Calculations on silicon-site phosphorus paired with a vacancy on the zirconium sublattice in O4SiZr in #141 (charge -1, atom: O with 1 O at 1.49 Å and 1 Si at 1.70 Å, 1.9 Å from the defect) with r2SCAN ΔSCF (remark: such values missed their lab check) yield an initial-state contribution to the O 1s core-level shift relative to the perfect crystal of 1.85 eV.

Calculations on dissolved Cr in Ta4N5 in I4/m (rich limits set by the pure elements or spontaneous vacancies, ignoring other compounds) with RPBE on r2SCAN geometries (remark: not checked against measurements; this route is in doubt) yield an equilibrium Ea for interstitial diffusion from the ground-state site, Ta-rich of 4.57 eV and an equilibrium Ea for interstitial diffusion from the ground-state site, N-rich of 6.33 eV.

Calculations on a Ga atom (bonded to 4 O; 3.62 Å from the defect) at an O vacancy (charge 0; the missing O was bonded to 3 In and 1 Zn; nearest metals Zn at 1.7 Å, In at 2.0 Å, In at 2.2 Å, In at 2.8 Å and Zn at 3.0 Å) in amorphous In-Ga-Zn oxide (In:Ga:Zn = 5:1:3) with HSE06 on r2SCAN geometries (remark: such values missed their lab check; a learned potential made the glass; it may ionize in a larger cell) yield a ⁷¹Ga quadrupole coupling C_Q (eQV_zz/h) of -21.9 MHz.

Calculations on H(ads) on Mo3Si(110) (Si termination, C precoverage 11.1 nm⁻²) (cell cross-section 1.35 nm^2) with RPBE//rev-vdW-DF2 (remark: the same calculation in rev-vdW-DF2 missed its lab check on clean surfaces; the surface itself rearranges; the layer rearranges into a lower form than its reference; may include a further rebuilding of the surface) yield a formation energy with H2(g) as the reference state of -0.33 eV and a change in adsorption energy relative to the clean surface (positive = weaker binding) of -0.40 eV.

Calculations on a PKA on the P sublattice of InP in #216 (E_PKA = 17.2 eV, one run, T = 0 K, 144 atoms, CN = 4 (In), initial velocity ≈3° off [110] and 33° off the PKA→bonded neighbor vector, impact parameter b = 0.2 Å to P 4.2 Å ahead) with r2SCAN molecular dynamics yield a PKA displacement at t = 4.38 fs of 0.45 Å, a PKA displacement at t = 5.5 fs of 0.56 Å, a PKA displacement at t = 7.84 fs of 0.78 Å, a PKA displacement at t = 11.73 fs of 1.11 Å, a PKA displacement at t = 17.72 fs of 1.50 Å and a PKA displacement at t = 26.26 fs of 2.05 Å.

Calculations on a Cl atom (bonded to Zn of the surface) of reacted AlCl3 (split into AlCl2 (on O and Zn) and Cl (on Zn)) on hydroxylated (0001) surface of wurtzite ZnO with 5.6 bridging OH groups per nm² (θ = 0.92 nm⁻²) with r2SCAN ΔSCF on r2SCAN+rVV10 geometries (remark: its lab check passed, but had no case like this; the slab has an unscreened polarization field; the slab's own field lowers the top's lines by roughly 0.2 eV against the substrate's; other products may be lower) yield an EB(Cl 2p3/2) (adsorbate-free surface E_vac = 0, calibrated to one experimental line) of 201.52 eV.

Calculations on a single Sb adatom at a close-packed step of fcc Co(100) with transition-state theory on RPBE (remark: the same calculation in r2SCAN+rVV10 missed its lab check on barriers) yield an adatom jump rate per path on the terrace at 25 °C of 320 s⁻¹, an adatom jump rate per path on the terrace at 100 °C of 30000 s⁻¹, an adatom jump rate per path on the terrace at 250 °C of 5.4e+06 s⁻¹ and an adatom jump rate per path on the terrace at 400 °C of 9.6e+07 s⁻¹.

Calculations on the activated complex through which Nb(CH3)3Cl2 and Zn(C2H5)2 exchange ligands in the gas phase to form Nb(C2H5)(CH3)2Cl2 and Zn(C2H5)(CH3) (singlet PES) with ωB97X-D3(BJ) yield a r_Zn–C (forming bond) of 2.32 Å and a forming-bond Zn-C Mayer BO of 0.26.

Calculations on the reaction HiPr-amd* → iPr-amd* + H* on Al-terminated Ni2Al3(10-11) (HiPr-amd: N,N'-diisopropylacetamidine, iPr-amd: N,N'-diisopropylacetamidinate) with harmonic transition-state theory on optB88-vdW//rev-vdW-DF2 (remark: the same calculation in rev-vdW-DF2 missed its lab check on barriers) yield a log10(k1/s⁻¹), forward step, T = 200 °C of 5.1, a log10(k1/s⁻¹), forward step, T = 300 °C of 6.6, a log10(k1/s⁻¹), forward step, T = 400 °C of 7.7, a log10(k_rev/s⁻¹) at 300 °C, per site at unit coverages of -1.9 and a log10 of the reactive uptake coefficient per gas-surface collision at T = 300 °C of 0.0.

With GGA-PBEsol, we obtain for tetragonal (P42/nmc) Hf0.5Zr0.5O2 with Y on 6.25% of the cation sites and P on 6.25% of the cation sites (stress-free, one quasi-random Hf14Zr14Y2P2O64 cell) (remark: the same calculation in r2SCAN+rVV10 missed its lab check; the tetragonal cell is distorted, and is tetragonal only on average) a relative energy with respect to the ferroelectric Pca2_1 phase of -94.1 meV per formula unit.

Calculations on an O atom (bonded to 4 In at 2.12 to 2.28 Å) in amorphous In-Ga-Zn oxide (In:Ga:Zn = 4:1:1) (defect-free, quenched sample 7) with r2SCAN with semicore states (remark: such values missed their lab check; a learned potential made the glass) yield a ¹⁷O quadrupolar coupling constant C_Q of 1.94 MHz.

With B3LYP-D4/C-PCM, we obtain for the splitting of the Si(OH)F-Si bond by NH2O⁻ at a (100)-type edge atom of a water-solvated ten-atom silicon cage with dangling bonds saturated by hydrogen (3 additional explicit water molecules, 1 M etchant, associative mechanism) (remark: this method missed its lab check) a Gibbs free energy at 25 °C of the upper point relative to the lower point (points taken from the ωB97M-V barrier) of 40.9 kJ/mol.

Calculations on AlH3(N(CH3)3) adsorbed on Al/Ni-terminated NiAl(110) precovered with 2.1 PF3 per nm² (cell cross-section 0.94 nm^2) with rev-vdW-DF2 (remark: this method missed its lab check on clean surfaces) yield a chemisorption or physisorption energy (negative if bound) of -2.12 eV and a change in adsorption energy relative to the clean surface (positive = weaker binding) of -0.18 eV.

Calculations on silicon-site magnesium paired with hydrogen in an interstitial position in 4H-CSi (lowest-energy configuration for each charge state) with r²SCAN (remark: not checked against measurements) yield an algebraically smallest eigenvalue of Pij, the elastic dipole tensor, in the +1 charge state with EF at the valence-band edge (positive if the crystal expands) of 7.9 eV, an intermediate principal component of the defect elastic dipole in charge state +1, Fermi energy at the valence-band maximum, positive for a defect that expands the host of 15.0 eV and a largest elastic dipole eigenvalue at charge +1, Fermi energy at the valence-band maximum (positive if the lattice expands) of 15.8 eV.

With GGA-PBEsol, we obtain for Fe segregated at the Σ5 (210)[001] symmetric tilt grain boundary in fcc Cu (0.86 nm² per solute atom) (remark: only its sign in r2SCAN was checked against measurements) a change in Griffith work of interfacial separation per solute atom (Rice-Wang, negative if embrittling), solute kept at the site where cleavage finds it of 0.40 eV.

Calculations on the reaction Ru(C6H6)(chd)* → Ru(cyclo[CCHCHCHCHCH])(chd)* + H* on Ru(10-15) precovered with 1.2 chd per nm² (1.69 nm² cell, chd: 1,3-cyclohexadiene) with optB88-vdW//rev-vdW-DF2 (remark: the same calculation in rev-vdW-DF2 missed its lab check on clean surfaces' barriers) yield a transition-state energy relative to the gas-phase reactant of -2.30 eV and a transition-state energy relative to that on the clean surface, both referenced to the gas phase of 1.21 eV.

With HSE06 ΔSCF on r2SCAN geometries, we obtain for a Zn atom (neighbours O at 1.91, 1.92 and 2.02 Å; H at 1.74 Å; nearest metal In at 3.12 Å; 1.74 Å from the defect) at an O vacancy with one H 3.8 Å away (charge -1; as H on metal; the missing O was bonded to 3 In and 1 Zn; the metals nearest to the vacant site are Zn at 1.8 Å, In at 1.8 Å, In at 2.2 Å, Zn at 2.9 Å and In at 3.2 Å) in amorphous ternary oxide containing indium and zinc in a mole ratio of 2 to 1 (remark: not checked against measurements; a learned potential made the glass; it may ionize in a larger cell; metals trap two of the electrons, and in HSE06 such forms are almost never as stable as charge +1; without the cell's charged background, about 0.2 eV higher per unit of positive charge) a XPS chemical shift ΔEb of the Zn 2p level relative to its mean in the defect-free film of 0.27 eV.

With PBEsol at r2SCAN's lattice, we obtain for hafnium-site lanthanum paired with oxygen-site nitrogen in HfO4Si in #141 (Cs-symmetric defect, net charge 0) a N–Si bond length at the defect of 1.748 Å.

Calculations on a single Au adatom on Ti(0001) with both in-plane lattice constants reduced by 3% with GGA-PBEsol (remark: the program warned about an electronic state; the clean slab's structure differs between functionals) yield a d(ad–Ti), shortest, most stable site of 2.58 Å, an adsorption height at the most stable site, measured from the clean surface's topmost atom of 1.54 Å and an absolute Hirshfeld spin moment of the adatom at its most stable site of 0.00 μ_B.

Calculations on sulfur-site bismuth in S3SeZn4 in #215 (ordered phase of the alloy) with DD-RSH-CAM (remark: this charge state isn't settled) yield a nearest-neighbor Bi-S distance (charge state +5) of 2.58 Å, a Δr(Bi) from the lattice site, q = +5 of 1.79 Å, a nearest-neighbor Bi-Zn distance (charge state +2) of 2.79 Å, a Δr(Bi) from the lattice site, q = +2 of 0.36 Å, a nearest-neighbor Bi-Zn distance (charge state +1) of 2.75 Å and a Δr(Bi) from the lattice site, q = +1 of 0.01 Å.

With a collision-limit estimate on CCSD(T)//PBE0-D3(BJ), we obtain for the gas-phase reaction SnCp2 → SnCp + Cp (remark: not checked against measurements) a log10 k∞ (s⁻¹), upper bound, 200 °C of -11.1, a log10 k∞ (s⁻¹), upper bound, 300 °C of -5.8 and a log10 k∞ (s⁻¹), upper bound, 400 °C of -2.0.

With r2SCAN+rVV10, we obtain for the band of the O-H stretch of hydrogen-bonded OH bonded to Si (one mode per cell) at the reacting site after the step O-H* + Hf(OEt)4 → O-Hf(OEt)3* + EtOH on α-cristobalite SiO2(101) surface with 4.9 single silanol groups per nm² (supercell cross-section 1.6 nm²) (remark: such values missed their lab check in r2SCAN+rVV10; the product may have lower forms; rough for a hydrogen-bonded group) an anharmonic frequency (Morse estimate) of 2775 cm⁻¹.

With r2SCAN with semicore states, we obtain for an In atom (bonded to 5 O at 2.08 to 2.18 Å) in amorphous ternary oxide containing indium and gallium in a mole ratio of 1 to 1 (pristine structure from quench run 5) (remark: such values missed their lab check, which had only other elements; a learned potential made the glass) a ¹¹⁵In NQCC (C_Q) of -199 MHz.

With PBEsol on r2SCAN+rVV10 geometries, we obtain for a freestanding (001)-oriented monoclinic HfO2 (P21/c) thin film with a thickness of 6 cation layers (2×1 lateral cell (53 Å²), no adsorbates, 1 substitutional Zr at Hf sites, dopants in cation layer 1 from the surface) (remark: not checked against measurements) a solution energy (taking up monoclinic ZrO2 and giving off monoclinic HfO2) of -0.154 eV per Zr and an E_vac offset change vs. undoped film (dopant-side face − far face) of -0.07 eV.

With HSE06 ΔSCF on r2SCAN+rVV10 geometries, we obtain for an F atom (bonded to Si of the surface; one of 3 alike) of reacted octafluorocyclobutane (split into C4F5 (on N and Si) and 3 × F (on Si)) on bare (0001)-oriented β-Si3N4 surface (θ = 0.67 nm⁻²) (remark: not checked against measurements; the surface is metastable, as it has a lower form; other products may be lower) a F 1s binding energy minus that of F bonded to C in gaseous C4F8 of -3.18 eV.

Calculations on a vacancy of Hf next to a vacancy of O in monoclinic HfO2 in P21/c (on the O site with 3 Hf neighbours at a mean 2.08 Å, net spin 1 μB at charge -1 and 0 μB at charge -2) with r²SCAN (remark: one charge is never the lowest (negative U)) yield a mass-weighted structural difference ΔQ = (Σ mi ΔR_i²)^½ between charge states -1 and -2 of 3.35 amu^½ Å and a largest atomic displacement between the -1 and -2 charge states of 0.33 Å.

Calculations on gaseous RhHCp(SH) with ωB97X-D3(BJ) yield a net dipole moment of 3.86 D.

With transition-state theory with Eckart tunneling on ωB97M-V//ωB97X-D3(BJ), we obtain for the gas-phase reaction Hf(MeCp)2(CH3)2 + Si(OH)2(OSiH3)2 → Hf(OSi(OH)(OSiH3)2)(MeCp)2(CH3) + CH4 (second reactant: a molecular model of a geminal silanol; surface modeled: silica) (remark: not checked against measurements; overstated, as the saddle lies below the reactants) a log10 of the fraction of collisions leading to reaction at 100 °C (high-pressure limit) of -8.8, a log10 of the fraction of collisions leading to reaction at 200 °C (high-pressure limit) of -8.9, a log10 of the fraction of collisions leading to reaction at 300 °C (high-pressure limit) of -8.9 and a log10 of the fraction of collisions leading to reaction at 400 °C (high-pressure limit) of -8.9.

Calculations on titanium-site ruthenium in antiferrodistortive O3SrTi (total magnetic moment 3 μB for q = +1 and 2 μB for q = 0) with DD-r2SCAN (remark: depends on the cell's size; may include a distortion of the host itself; such values missed their lab check) yield an energy released on relaxing charge state +1 from the equilibrium geometry of charge state 0 to its own of 0.88 eV, a Huang–Rhys factor in charge state +1, starting from the geometry of charge state 0 of 17, an effective mode energy in charge state +1, one-dimensional +1/0 configuration coordinate of 43 meV, an energy released on relaxing charge state 0 from the equilibrium geometry of charge state +1 to its own of 0.89 eV, a Huang–Rhys factor in charge state 0, starting from the geometry of charge state +1 of 16 and an effective mode energy in charge state 0, one-dimensional +1/0 configuration coordinate of 46 meV.

With optB88-vdW//rev-vdW-DF2, we obtain for the reaction MoH2(EtCp)2* → MoH(EtCp)2* + H* on Mo(110) precovered with 9.1 CO per nm² (cell cross-section 1.75 nm^2) (remark: the same calculation in rev-vdW-DF2 missed its lab check on clean surfaces' barriers; an adsorbate's ring lies on the surface, and has nearly left its metal; an adsorbed state may be short-lived) a forward barrier Ea,fwd, referenced to the adsorbed reactant of 0.35 eV.

With r2SCAN with half a core hole, we obtain for an O atom (of a hydroxyl; neighbours Ga at 1.90 Å (which has 4 O), Zn at 2.19 Å (4 O), Zn at 2.41 Å (4 O); H at 0.991 Å; 0.99 Å from the defect) at interstitial H (charge +1; as a hydroxyl; nearest metals Zn at 2.4 Å, Ga at 2.5 Å, Zn at 2.6 Å, Zn at 2.6 Å and Zn at 2.8 Å) in amorphous ternary oxide containing gallium and zinc in a mole ratio of 1 to 5 (broadening = 1 eV, energy calibrated to expt. ZnO peak) (remark: such values missed their lab check; a learned potential made the glass; includes a lasting rearrangement of the glass) a X-ray absorption onset E_onset at the O K edge (0.25 Mb criterion) of 533.60 eV, a center of mass of the O K-edge XAS spectrum between 528 and 548 eV of 539.96 eV, an E_peak (O K-edge XAS, peak 1 of 3) of 537.6 eV, an energy of the 2nd of 3 maxima in the oxygen K-edge X-ray absorption spectrum of 540.9 eV and an E_peak (O K-edge absorption, peak 3 of 3) of 545.7 eV.

Calculations on the reaction RhCp(CO)2* → Rh(CO)2* + (Cp)* on Rh(100) with r2SCAN+rVV10//rev-vdW-DF2 (remark: the same calculation in rev-vdW-DF2 missed its lab check; an adsorbate's ring lies on the surface, and has nearly left its metal) yield a forward barrier Ea,fwd, referenced to the adsorbed reactant of 0.31 eV.